| Crystal | Symmetry | Case | Functional | Remark | Result |
|---|---|---|---|---|---|
| Mg₂Ge (111) [Fm-3m]/BaO (100) [Fm-3m] | - | - | r²SCAN+rVV10 with HSE06 band edges | - | valence band step from the substrate to the film 3.06 eV; conduction band step from the substrate to the film 0.258 eV |
| La (0001) [P6₃/mmc]/LaP (100) [Fm-3m] interface | - | - | r²SCAN+rVV10 with HSE06 band edges | this method failed a lab check: a barrier's change between two metals on one substrate | φ_Bn -0.473 eV; φ_Bp 0.547 eV |
| Fddd Sc2Se3(001) on Fm-3m CaF2(110) | - | - | r²SCAN+rVV10 | - | ideal work of separation 0.796 J m⁻²; closest atomic contact across the interface 1.97 Å; interface dipole (ID) 1.87 eV |
| Bi₂O₂Se (112) [I4/mmm] covered by KCuO₂ (010) [Cmcm] | - | - | r²SCAN+rVV10 | - | ideal work of separation 0.529 J m⁻²; closest atomic contact across the interface 2.51 Å; interface dipole (ID) -2.05 eV |
| MgCl₂/SnSe₂ van der Waals heterostructure | - | - | r²SCAN+rVV10 with HSE06 band edges | - | conduction band step from the bottom layer to the top layer 3.29 eV |
| SrTe (100) [Fm-3m] covered by Cu (100) [Fm-3m], coincidence cell 2 | - | - | r²SCAN+rVV10 | this method failed a lab check: work of separation | ideal work of separation 1.01 J m⁻² |
| Rh₂P (100) [Fm-3m]/BaTiO₃ (100) [P4mm] interface | - | - | r²SCAN+rVV10 with HSE06 band edges | this method failed a lab check: a barrier's change between two metals on one substrate | φ_Bn 0.816 eV; φ_Bp 2.47 eV |
| junction between SrTi₀.₂₅Ge₀.₇₅O₃ and KTaO₃, strained to AgNbO₃ (001) | - | - | a dielectric-dependent hybrid + SOC | this method failed a lab check: barrier for electrons | conduction band step from the first layer to the second layer -0.598 eV |
| GaN with an amorphous Al₂Mg₂O₅ overlayer | - | - | r²SCAN with hybrid band edges | a learned potential made the glass | valence-edge offset (barrier for holes from the semiconductor into the insulator) 1.55 eV |
| ScF₃ (100) [Pm-3m] covered by TiAl₃ (001) [I4/mmm] | - | - | r²SCAN+rVV10 | this method failed a lab check: work of separation | ideal work of separation 0.691 J m⁻² |
| BaSnO₃ (110) [Pm-3m] covered by YPtSb (110) [F-43m], coincidence cell 2 | - | - | r²SCAN+rVV10 | - | ideal work of separation 1.90 J m⁻²; closest atomic contact across the interface 1.98 Å; interface dipole (ID) -0.295 eV |
| TaN (100) [Fm-3m] covered by RhSi (100) [P2₁3] | - | - | r²SCAN+rVV10 | - | ideal work of separation 2.35 J m⁻²; closest atomic contact across the interface 2.46 Å; Φ(film) − Φ(substrate) 1.45 eV |
| InNi electrode on amorphous ZrO₂ | - | - | r²SCAN | a learned potential made the glass; this method failed a lab check: effective work function on HfO₂ | effective work function (EWF) 4.10 eV |
| Fm-3m Al(100) on Pnnm RuSb2(010), fit 4 | - | - | r²SCAN+rVV10 | this method failed a lab check: work of separation | ideal work of separation 1.53 J m⁻² |
| Pnma LaScO3(100) on F-43m GaAs(110) | - | - | r²SCAN+rVV10 | - | ideal work of separation 1.33 J m⁻²; closest atomic contact across the interface 1.91 Å; interface dipole (ID) -1.42 eV |
| tetragonal Ga₂MgSc₂ | P4/mbm | partner: GaN(10-10), face: (2 1 1) | r²SCAN | - | work of adhesion to GaN(10−10) (r2SCAN) 2.40 J m⁻²; r2SCAN ratio of work of adhesion on GaN(10−10) to work of cohesion 0.90 |
| NiGe (011) [Pnma] covered by TaSb₂ (001) [C2/m] | - | - | r²SCAN+rVV10 | - | ideal work of separation 2.64 J m⁻²; closest atomic contact across the interface 2.54 Å; Φ(film) − Φ(substrate) -1.08 eV |
| 4H-SiC with an amorphous Si₀.₈Ti₀.₂O₂ overlayer | - | - | dielectric-dependent PBE0 | a learned potential made the glass | calculated E_g,ins 7.76 eV |
| I41/a SrMoO4(001) on Fm-3m BaO(100) | - | - | r²SCAN+rVV10 with HSE06 band edges | - | valence band step from the substrate to the film -2.55 eV; conduction band step from the substrate to the film -0.590 eV |
| VN (100) [Fm-3m]/Sb₂Se₃ (101) [Pnma] interface | - | - | r²SCAN+rVV10 with HSE06 band edges | this method failed a lab check: a barrier's change between two metals on one substrate | φ_Bn 0.283 eV; φ_Bp 1.06 eV |
| MoSSe/PdSe₂ van der Waals heterostructure | - | - | r²SCAN+rVV10 | - | binding energy between the layers 16.1 meV/Å²; interlayer distance d 3.38 Å; interfacial dipole shift -0.0320 eV |
| single-layer PtS₂ on a Ca₂N electrode | - | - | r²SCAN+rVV10 with HSE06 band edges | the sheet didn't stay whole; this method failed a lab check: a barrier's change between two contacts, against spectra | φ_Bn 0.936 eV; φ_Bp 1.71 eV |
| BAs (111)B [F-43m] covered by C (111) [Fd-3m] | - | - | r²SCAN+rVV10 | - | closest atomic contact across the interface 1.61 Å |
| BaTiF₆ (10-10) [R-3m]/HfO₂ (100) [Pca2₁] | - | - | r²SCAN+rVV10 with HSE06 band edges | - | valence band step from the substrate to the film -2.55 eV; conduction band step from the substrate to the film -1.95 eV |